Crystal	Symmetry	System	Method	Remark	Result
AuCu3Sn4	No. 12	(001) plane strained biaxially by -1.5%	DFT-PBE	-	D(E) averaged from about 0.2 eV below to about 0.2 eV above E_F 0.308 states/eV per atom; strain energy 3.856 meV per atom; mean in-plane stress (negative in compression) -2.039 GPa
AgBiGe2P4	No. 82	(001) plane strained biaxially by +2%	DFT-PBE	-	D(E) averaged from about 0.2 eV below to about 0.2 eV above E_F 0.148 states/eV per atom; strain energy 3.221 meV per atom; mean in-plane stress (negative in compression) 1.044 GPa
BaSb2	No. 11	-	PBE+D3	doubtful	D(E) averaged from about 0.2 eV below to about 0.2 eV above E_F 0.125 states/eV per atom
TiWO5	Amm2	+1.2% biaxial strain in the (010) plane	vdW-DF	-	D(E) averaged from about 0.2 eV below to about 0.2 eV above E_F 0.087 states/eV per atom
Ag2NiSn	No. 6	(001) plane strained biaxially by +2.4%	DFT-PBEsol	-	D(E) averaged from about 0.2 eV below to about 0.2 eV above E_F 0.401 states/eV per atom; strain energy 9.069 meV per atom; mean in-plane stress (negative in compression) 3.502 GPa
BInNP	No. 187	with the lattice vectors of GaBNP	rev-vdW-DF2	-	D(E) averaged from about 0.2 eV below to about 0.2 eV above E_F 0.353 states/eV per atom
AgF6Sn	No. 2	-	DFT (LDA)	doubtful	D(E) averaged from about 0.2 eV below to about 0.2 eV above E_F 0.994 states/eV per atom
BNi6Si2	No. 189	uniaxially strained by +1.6% along [0001]	DFT-PBE	-	D(E) averaged from about 0.2 eV below to about 0.2 eV above E_F 0.431 states/eV per atom